Computed values

crystal, space group, case, method, result
wurtzite GaN, -, Ir_Ga defect, hybrid DFT (HSE06), "nearest-neighbour Ir–N distance, charge state +2 1.91 angstrom; Ir displacement from the ideal lattice site, charge state +2 0.08 angstrom; nearest-neighbour Ir–N distance, charge state +1 1.97 angstrom; Ir displacement from the ideal lattice site, charge state +1 0.11 angstrom; nearest-neighbour Ir–N distance, charge state 0 2.03 angstrom; Ir displacement from the ideal lattice site, charge state 0 0.01 angstrom"
InAl7N8, Cm, "Ir on Al's site, an ordered alloy, on the 4b site with 4 N neighbours at a mean 1.90 Å", DD-RSH-CAM, "nearest-neighbour Ir–N distance, charge state -1 2.14 angstrom; Ir displacement from the ideal lattice site, charge state -1 0.10 angstrom; nearest-neighbour Ir–N distance, charge state -2 1.97 angstrom; Ir displacement from the ideal lattice site, charge state -2 0.62 angstrom; nearest-neighbour Ir–N distance, charge state -3 2.00 angstrom; Ir displacement from the ideal lattice site, charge state -3 0.63 angstrom"
alpha-Si3N4, "P31c, #159", "Ir_Si defect, on the 6c site with 4 N neighbours at a mean 1.74 Å", hybrid DFT (HSE06), "nearest-neighbour Ir–N distance, charge state -5 2.00 angstrom; Ir displacement from the ideal lattice site, charge state -5 0.88 angstrom"
wurtzite AlN, "P63mc, #186", Ir_Al defect, DFT (r2SCAN), "nearest-neighbour Ir–N distance, charge state +2 1.93 angstrom; Ir displacement from the ideal lattice site, charge state +2 0.18 angstrom; nearest-neighbour Ir–N distance, charge state +1 2.00 angstrom; Ir displacement from the ideal lattice site, charge state +1 0.21 angstrom; nearest-neighbour Ir–N distance, charge state 0 2.08 angstrom; Ir displacement from the ideal lattice site, charge state 0 0.15 angstrom"
h-BN, "P63/mmc, #194", Ir_B defect, DD-RSH-CAM, "nearest-neighbour Ir–N distance, charge state -1 1.97 angstrom; Ir displacement from the ideal lattice site, charge state -1 1.29 angstrom; nearest-neighbour Ir–N distance, charge state -2 1.97 angstrom; Ir displacement from the ideal lattice site, charge state -2 1.00 angstrom; nearest-neighbour Ir–N distance, charge state -3 2.05 angstrom; Ir displacement from the ideal lattice site, charge state -3 1.03 angstrom"